Calculated properties

Q: What does DD-PBE0 on HSE06 geometries give for a substitutional zinc dopant in c-Si (charge 0, spin 1, about C3v symmetry, nucleus: Si with 4 Si at 2.36 to 2.37 Å, 5.94 Å from the atom with the most spin, mean of 6 alike) (remark: the ground state is unsure; sensitive to the k-mesh)?
A: The Voronoi atomic spin population ρ is 0.032 electrons.

Q: What does HSE06-D3//r²SCAN+rVV10 give for O3 adsorption complex on hydroxylated m-HfO2(-111) (2.3 terminal OH/nm², 2.3 bridging OH/nm², 2.3 H2O/nm²) (coverage 0.76 per nm², intact) (remark: not checked against measurements)?
A: The E_ads (negative for stable adsorption) is -0.37 eV.

Task: estimate the DFT (r2SCAN) result for copper incorporated on the carbon sublattice in 4H-SiC (4H polytype, quasi-cubic (k) C site, charge +3, Cu relaxed off the site).
Answer: on-site spring constant k_min of copper in the most compliant direction 6.6 eV/Å², on-site force constant of Cu along the intermediate principal axis 6.6 eV/Å² and on-site force constant of Cu along the stiffest direction 11.6 eV/Å²

Task: estimate the rev-vdW-DF2 result for the reaction Ru(PhEt)* → Ru(cyclo[C(CHCH3)CHCHCHCHCH])* + H* on Ru(10-11) (PhEt: ethylbenzene) (remark: this method missed its lab check).
Answer: intrinsic activation energy of the surface step, from the adsorbed reactant 0.55 eV

Task: estimate the r²SCAN ΔSCF on r²SCAN+rVV10 geometries result for an O atom (bonded to C, and to Al of the surface) of intact adsorbed acetic acid on clean α-Al2O3(0001) surface (coverage 0.73 per nm²) (remark: not checked against measurements; at best metastable, as a reacted form is lower; less sure, as electrons probably drifted into a level that the hole pulls down).
Answer: O 1s core-level shift (CLS) from the line of O bound to C in gas-phase AcOH 1.06 eV and O 1s core-level shift minus its initial-state part, relative to O bonded to C in gas-phase AcOH -1.26 eV

Task: estimate the RPBE//r²SCAN+rVV10 result for the ligand transfer F* + Al(CH3)3 → CH3* + AlF(CH3)2, which hands CH3 to a top Ga atom (originally bonded to 3 F and 2 O; already with 2 CH3 in place of as many F; already 2.8 Å from its original site) on fluorinated β-Ga2O3(010) with 11.6 F/nm² (1.37 nm² cell) (remark: not checked against measurements; a surface atom is also pulled from its site; the surface is metastable, as it has a lower form).
Answer: reaction energy before product desorption, relative to the separated reactants 0.27 eV

Task: estimate the r²SCAN+rVV10//rev-vdW-DF2 result for Mo(H2O)N adsorbed on Mo/N-terminated β-Mo2N(001) (remark: the same calculation in rev-vdW-DF2 missed its lab check).
Answer: formation energy relative to Mo(s), NH3(g), H2O(g) and H2(g) 0.22 eV

Task: estimate the ωB97M-V/C-PCM//B3LYP-D4 result for the aqueous cleavage of the Ge-O bond of Ge(GeH3)3-OH (a cluster model of germanium) by H2O2 (keeping its O-O bond) (3 further explicit waters, etchant at 1 mol/L, associative path) (remark: this method missed its lab check).
Answer: Gibbs energy change ΔG for forming the prereaction complex from the separated reactants at 25 °C 21.8 kJ/mol, free energy of TS1 with respect to the isolated reactants at 25 °C (Ge–O formation with 2 H transfers) 111.3 kJ/mol, ΔG(separated reactants → intermediate adduct) at 25 °C 113.5 kJ/mol, ΔG‡ of TS2 (Ge–O scission with 2 H transfers, 25 °C) measured from the separated reactants 110.7 kJ/mol and product-complex free energy at 25 °C, referenced to the free reactants 31.4 kJ/mol

Q: What does rev-vdW-DF2 on r²SCAN+rVV10 geometries give for one CO molecule in amorphous SiO2 containing one OH for every six silicon atoms (simulated as Si36O75H6) (remark: not checked against measurements; the glass is a bond-switching model)?
A: The insertion energy at the most favorable site (from the gas phase, negative when bound, median across 5 cells) is -0.26 eV.

Task: estimate the CCSD(T)//ωB97X-D3(BJ) result for the gas-phase dissociative electron attachment e⁻ + SiMe3(SMe) → SiMe2(SMe) + CH3⁻ (remark: not checked against measurements).
Answer: thermochemical threshold at 0 K 3.80 eV

Task: estimate the scalar-relativistic r²SCAN result for an isolated neutral Zn–Ta atom pair (lowest electronic state found, spin-unrestricted).
Answer: net number of unpaired electrons at 0.8 Å 3, net number of unpaired electrons at 0.9 Å 5, net number of unpaired electrons at 1 Å 5, net number of unpaired electrons at 1.1 Å 5, net number of unpaired electrons at 1.2 Å 5 and net number of unpaired electrons at 1.3 Å 5

Q: What does ωB97X-D3(BJ) give for the transition state for the gas-phase silylation reaction SiH2Cl2 + Si2Cl6 → SiH2ClSiCl3 + SiCl4 (singlet path)?
A: The magnitude of the imaginary wavenumber is 165 cm⁻¹, the d(Si–Cl) of the additional bond between the reactants is 3.02 angstrom, the Mayer bond order of the additional Si–Cl bond between the two reactants is 0.13 and the overall charge on the first reactant's atoms by Hirshfeld (stockholder) partitioning is 0.12 e.

Task: estimate the r²SCAN+rVV10//rev-vdW-DF2 result for cyclo[CCCH2CH2CCH(O)CH2CH2] adsorbed on Ir(211) (remark: the same calculation in rev-vdW-DF2 missed its lab check).
Answer: E_f [H2O(g)/CH4(g)/H2(g) reference] 7.24 eV

Task: estimate the PBE0-D3(BJ) on r²SCAN+rVV10 geometries result for the reaction Si-N + H2O → Si-OH + H-N of one molecule with one Si-N bond in Hf2Si2O5N2 (amorphous) (at one 1.69 Å bond picked as typical, with the attacked Si bonded to 2 O and 2 N, and the leaving N to 3 Si at angles of 120° and 151° to the bond) (remark: barely checked against measurements; a learned potential made the glass; other bonds change too; probably about 0.2 eV too low, to judge by coupled cluster on molecules; the search is unsure in glasses with a metal; includes the molecule's move from another atom, where it may react more easily; the attacked bond doesn't fully break).
Answer: E_act with respect to the molecule's most favorable state next to the bond 3.05 eV

Q: What does transition-state theory on rev-vdW-DF2//r²SCAN+rVV10 give for the reaction Hf(NMe2)4 → Hf(NMe2)3* + NMe2* (Hf(NMe2)4 = tetrakis(dimethylamido)hafnium) at a full inhibitor layer of pyridine (bound by pyridine → C5H4N* + ½ H2; 4.7 per nm²), less one molecule per cell, on bare Cu(111) (1.48 nm² cell, gas at 10 Pa) (remark: not checked against measurements; from a constrained structure, not a true saddle; the final products' energy is unknown; the inhibitors move aside, over an unknown barrier; with estimated vibrations)?
A: The log10(net TOF / s⁻¹) at 150 °C, without competing reactions is -32.1, the log10(net TOF / s⁻¹) at 250 °C, without competing reactions is -27.0 and the log10(net TOF / s⁻¹) at 350 °C, without competing reactions is -23.5.

Task: estimate the r²SCAN+rVV10 result for AsH3 adsorbed on bare NiSi(010), in the setting Pnma, whose b is the shortest axis (coverage 0.89 per nm², intact) (remark: the thin slab distorts; the surface is metastable, as it has a lower form; at best metastable, as a reacted form is lower in r2SCAN+rVV10).
Answer: shortest adsorbate–surface As–Ni distance 2.33 angstrom and largest change in arsenic-hydrogen bond length on adsorption -0.009 angstrom